{"formula": "cubic NiP₄Rh₃Ru₄", "sg": "P4̄3m", "xc": "r2SCAN meta-GGA", "minimum optical phonon frequency ω_min at the Γ point (imaginary modes negative) [1/cm]": 74.71}
{"formula": "orthorhombic Ag₂GeSTe₂", "sg": "Cmc2₁", "case": "at 2 GPa", "xc": "r2SCAN meta-GGA", "minimum optical phonon frequency ω_min at the Γ point (imaginary modes negative) [1/cm]": 20.01}
{"formula": "Sr3BaO4", "sg": "Pm-3m", "xc": "r2SCAN meta-GGA", "minimum optical phonon frequency ω_min at the Γ point (imaginary modes negative) [1/cm]": 86.60, "mean phonon thermal conductivity κph at a temperature of 300 K [W m⁻¹ K⁻¹]": 4.398, "κl,avg (300 K, no isotope scattering) [W m⁻¹ K⁻¹]": 4.405}
{"formula": "orthorhombic silicon(IV) selenide (SiSe₂)", "sg": "Fdd2", "case": "fixed GeSe₂ cell", "xc": "DFT (PBEsol)", "minimum optical phonon frequency ω_min at the Γ point (imaginary modes negative) [1/cm]": 20.63}
{"formula": "LaScS2", "sg": "R-3m", "case": "on the lattice of LaYS2", "xc": "DFT (PBEsol)", "minimum optical phonon frequency ω_min at the Γ point (imaginary modes negative) [1/cm]": 92.74, "e-ph resistivity at room temperature (I ∥ ab) [micro-ohm cm]": 28.73, "c-axis resistivity due to electron-phonon scattering at room temperature [micro-ohm cm]": 24.16, "λe-ph": 0.476, "electron mean free path λ (300 K) [nm]": 4.822}
{"formula": "tetragonal CaLaRu₂Sn₂", "sg": "P4mm", "xc": "DFT (PBEsol)", "minimum optical phonon frequency ω_min at the Γ point (imaginary modes negative) [1/cm]": 79.09, "e-ph resistivity at room temperature (I ∥ ab) [micro-ohm cm]": 63.18, "c-axis resistivity due to electron-phonon scattering at room temperature [micro-ohm cm]": 88.56, "λe-ph": 0.327, "electron mean free path λ (300 K) [nm]": 3.693}
{"formula": "cubic MgPdRhY", "sg": "F4̄3m", "xc": "SevenNet-l3i5 (machine-learned potential)", "minimum optical phonon frequency ω_min at the Γ point (imaginary modes negative) [1/cm]": 94.79}
{"formula": "hexagonal RbS₄TlY₂", "sg": "P6̄m2", "xc": "DFT (PBEsol)", "minimum optical phonon frequency ω_min at the Γ point (imaginary modes negative) [1/cm]": 42.35, "direction-averaged optical dielectric constant": 6.113, "static refractive index n(0) averaged over directions": 2.473, "extraordinary minus ordinary refractive index": -0.135}
{"formula": "tetragonal GaY₃Zn₂", "sg": "P4/mmm", "xc": "GAM", "minimum optical phonon frequency ω_min at the Γ point (imaginary modes negative) [1/cm]": 93.54}
{"formula": "orthorhombic O₂PbTiZr", "sg": "Cmcm", "xc": "r2SCAN meta-GGA", "remark": "doubtful", "minimum optical phonon frequency ω_min at the Γ point (imaginary modes negative) [1/cm]": 77.33}
{"formula": "Ba2TiMnSe6", "sg": "P-3m1", "case": "+0.75% biaxial strain in the (0001) plane", "xc": "DFT (PBEsol)", "remark": "not the ground state", "minimum optical phonon frequency ω_min at the Γ point (imaginary modes negative) [1/cm]": -43.78}
{"formula": "trigonal CdIr₂Sn₂", "sg": "P3̄m1", "case": "+3% biaxial (0001) strain at constant perpendicular cell length", "xc": "HISS", "minimum optical phonon frequency ω_min at the Γ point (imaginary modes negative) [1/cm]": 65.48}
{"formula": "orthorhombic Ag₂CdS₂Te₂V", "sg": "Fmm2", "xc": "DFT (PBEsol)", "minimum optical phonon frequency ω_min at the Γ point (imaginary modes negative) [1/cm]": 32.46}
{"formula": "trigonal HfS₆Ti₂", "sg": "P3̄1m", "xc": "rVV10", "minimum optical phonon frequency ω_min at the Γ point (imaginary modes negative) [1/cm]": 44.60}
{"formula": "orthorhombic CaCdMg₂O₄", "sg": "Cmmm", "case": "(001) plane strained biaxially by -1.5%", "xc": "r²SCAN+D3(BJ)-ATM", "minimum optical phonon frequency ω_min at the Γ point (imaginary modes negative) [1/cm]": 133.0, "direction-averaged optical dielectric constant": 3.679, "static refractive index n(0) averaged over directions": 1.918}
{"formula": "cubic CuNi₄Zr", "sg": "F4̄3m", "xc": "MACE-MPA-0 (machine-learned potential)", "minimum optical phonon frequency ω_min at the Γ point (imaginary modes negative) [1/cm]": 107.3}
{"formula": "Fe2Ga3", "sg": "P-3m1", "xc": "r2SCAN meta-GGA", "minimum optical phonon frequency ω_min at the Γ point (imaginary modes negative) [1/cm]": 85.34}
{"formula": "cubic GaIrMgTi", "sg": "F4̄3m", "xc": "r2SCAN meta-GGA", "minimum optical phonon frequency ω_min at the Γ point (imaginary modes negative) [1/cm]": 154.3}
{"formula": "Y2ZnIn", "sg": "P4/mmm", "case": "+1.2% uniaxial strain along [001]", "xc": "DFT (PBEsol)", "minimum optical phonon frequency ω_min at the Γ point (imaginary modes negative) [1/cm]": 102.2}
{"formula": "tetragonal Al₂SnTe", "sg": "I4̄2d", "xc": "PET-OMat-S (machine-learned potential)", "minimum optical phonon frequency ω_min at the Γ point (imaginary modes negative) [1/cm]": 55.77}
{"formula": "PdInSb", "sg": "Fmmm", "xc": "r2SCAN meta-GGA", "minimum optical phonon frequency ω_min at the Γ point (imaginary modes negative) [1/cm]": 47.68}
{"formula": "L12 Co₃Ti", "xc": "r2SCAN meta-GGA", "remark": "doubtful", "minimum optical phonon frequency ω_min at the Γ point (imaginary modes negative) [1/cm]": 184.2}
{"formula": "monoclinic ordered Cd₀.₂₅Zn₀.₇₅Se", "sg": "Pm", "case": "fixed MgZn₃Se₄ cell", "xc": "r2SCAN meta-GGA", "minimum optical phonon frequency ω_min at the Γ point (imaginary modes negative) [1/cm]": 37.37, "direction-averaged optical dielectric constant": 6.332, "static refractive index n(0) averaged over directions": 2.516}
{"formula": "rhombohedral Ge₃Hf₃N₈", "sg": "R3̄m", "case": "(112̄0) plane strained biaxially by +3%", "xc": "DFT (PBEsol)", "minimum optical phonon frequency ω_min at the Γ point (imaginary modes negative) [1/cm]": 19.87, "direction-averaged optical dielectric constant": 9.058, "static refractive index n(0) averaged over directions": 3.010}